DFT results

formula, symmetry, method, remark, ΔEf [eV per atom]
GeTa2C2Sn, I-4m2, r²SCAN, doubtful: it includes the strain energy of another functional's geometry, 0.7